Formula  Symmetry  expt.  Functional  Result
AgZn2InTe4 (silver zinc indium telluride)  I-42m  -  DFT (r2SCAN)  n_o 2.944; refractive index n_c (E ∥ c) 2.958
Ca4SbPO  I4mm  -  DFT (r2SCAN)  n_o 2.673; refractive index n_c (E ∥ c) 2.598
β-LiAsSe2  -  -  DFT (r2SCAN)  refractive index with the optical electric field at polar angle 59° from the z-axis and azimuthal angle 0° from the x-axis 2.647; n_b 3.206; refractive index with the optical electric field at polar angle 31° from the z-axis and azimuthal angle 180° from the x-axis 3.304
RbNbB2O6  Pmn21  RbNbB2O6 (phase not stated): refractive index 1.777 (at 589 nm, middle principal value)  DFT (r2SCAN)  n_a 1.777; n_b 1.755; refractive index n_c (E ∥ c) 1.802
ZnGa2Te3Se  P1  -  r2SCAN and r2SCAN+rVV10  refractive index with the optical electric field at polar angle 59° from the z-axis and azimuthal angle −49° from the x-axis 2.869; refractive index with the optical electric field at polar angle 80° from the z-axis and azimuthal angle 47° from the x-axis 2.942; refractive index with the optical electric field at polar angle 33° from the z-axis and azimuthal angle 152° from the x-axis 2.980
CuAl5Te8  C2  -  r2SCAN and r2SCAN+rVV10  refractive index with the optical electric field at polar angle 11° from the z-axis and azimuthal angle 0° from the x-axis 2.771; refractive index with the optical electric field at polar angle 79° from the z-axis and azimuthal angle 180° from the x-axis 2.783; n_b 2.787
MgIn2Te2Se2  C2  -  DFT (r2SCAN)  refractive index with the optical electric field at polar angle 5° from the z-axis and azimuthal angle 0° from the x-axis 2.556; n_b 2.596; refractive index with the optical electric field at polar angle 85° from the z-axis and azimuthal angle 180° from the x-axis 2.667
4H-ZnSe  -  ZnSe (F-43m): refractive index 2.61 (at 600 nm), refractive index 2.41 (at 10600 nm)  DFT (r2SCAN)  n_o 2.518; refractive index n_c (E ∥ c) 2.526
Tl4SiS4  Cc  -  r2SCAN and r2SCAN+rVV10  refractive index with the optical electric field at polar angle 28° from the z-axis and azimuthal angle 180° from the x-axis 2.620; refractive index with the optical electric field at polar angle 62° from the z-axis and azimuthal angle 0° from the x-axis 2.701; n_b 2.748
YBi2ScO6 (yttrium bismuth scandium oxide)  R3  -  DFT (r2SCAN)  n_o 2.291; refractive index n_c (E ∥ c) 2.238
NaBa4CuO4(CO3)2  I-42m  -  DFT (r2SCAN)  n_o 1.893; refractive index n_c (E ∥ c) 1.825
La2Si2O7  P1  -  DFT (r2SCAN)  refractive index with the optical electric field at polar angle 76° from the z-axis and azimuthal angle −107° from the x-axis 1.838; refractive index with the optical electric field at polar angle 21° from the z-axis and azimuthal angle 23° from the x-axis 1.841; refractive index with the optical electric field at polar angle 74° from the z-axis and azimuthal angle 158° from the x-axis 1.871
ordered Na0.25Li0.75NH2  I-4  -  DFT (r2SCAN)  n_o 1.569; refractive index n_c (E ∥ c) 1.582
rhombohedral KNbO3  R3m  KNbO3 (Amm2): refractive index 2.17 (single crystal, along c, n3); KNbO3 (perovskite, Amm2): refractive index 2.33 (single crystal, at 514 nm, in the basal plane, 298 K)  DFT (r2SCAN)  n_o 2.239; refractive index n_c (E ∥ c) 2.142
γ-In2Se3  P61  -  DFT (r2SCAN)  n_o 2.620; refractive index n_c (E ∥ c) 2.588
ordered Mg0.5Cd0.5Te  I-42d  -  DFT (r2SCAN)  n_o 2.450; refractive index n_c (E ∥ c) 2.454
Ca4BiSbO  I4mm  -  DFT (r2SCAN)  n_o 2.894; refractive index n_c (E ∥ c) 2.781
SiTe2  I-42d  -  r2SCAN and r2SCAN+rVV10  n_o 2.861; refractive index n_c (E ∥ c) 2.837
SrV2O6 (strontium vanadium oxide)  C222  -  DFT (r2SCAN)  n_a 1.954; n_b 1.910; refractive index n_c (E ∥ c) 1.868
chalcopyrite-type BeSiP2  -  -  DFT (r2SCAN)  n_o 2.940; refractive index n_c (E ∥ c) 2.958
Rb3V5O14 (rubidium vanadium oxide)  P31m  -  DFT (r2SCAN)  n_o 2.158; refractive index n_c (E ∥ c) 1.661
ordered BeTe0.6Se0.4  I-4m2  -  DFT (r2SCAN)  n_o 2.536; refractive index n_c (E ∥ c) 2.530
Cu2MgSiTe3S  Cm  -  DFT (r2SCAN)  refractive index with the optical electric field at polar angle 89° from the z-axis and azimuthal angle 180° from the x-axis 2.813; n_b 2.911; refractive index with the optical electric field at polar angle 1° from the z-axis and azimuthal angle 0° from the x-axis 3.014
I-Cu2WSe4  -  -  r2SCAN and r2SCAN+rVV10  n_o 2.819; refractive index n_c (E ∥ c) 2.446